First-principles data

compound, symmetry, system, method, remark, surface energy per unit area [J/m²]
monoclinic SiGe2N4, #11, "(010)-oriented surface, slab thickness = 7.6 Å", DFT (PBEsol), -, 2.37
Cs2SnI6, Fm-3m, "(111) surface, 20.9 Å film", DFT (PBE), -, 0.04
trigonal SrCd2As2, #164, "(0001)-oriented surface, slab thickness = 14.7 Å", SevenNet-l3i5 (machine-learned potential), -, 0.35
orthorhombic ordered Mg0.5Cd0.5Se, #31, "(110)-oriented surface, slab thickness = 7.6 Å", DFT (PBEsol), -, 0.74
monoclinic YNbO4, #13, "(001)-oriented surface, slab thickness = 10.5 Å", r2SCAN meta-GGA, -, 1.07
rhombohedral ScTe2Sb3Se, #160, "(11-20)-oriented surface, slab thickness = 4.2 Å", DFT (PBE), -, -0.04
cubic CoTi, #221, "(110)-oriented surface, slab thickness = 4.2 Å", RPBE, doubtful: it includes the strain energy of another functional's geometry, 1.77
ZrTiO4, P21, "(001) surface, 10.1 Å film", DFT (PBEsol), -, 2.34